Within DFT-HSE06, Sr2C3 (Pnnm) is found to have a calculated energy gap of 2.07 eV. Within DFT-r2SCAN, W2TaMo3 (Cmm2) is found to have a cell volume per atom of 16.1 Å³ per atom. LuIr4Au (F-43m) was studied in DFT-r2SCAN, where its mean density of states in a window of roughly ±0.2 eV centred on EF equals 1.020 states/eV per atom. Within DFT-PBEsol, WRu2Ag (Ama2) is found to have a formation energy per atom of 0.30 eV/atom.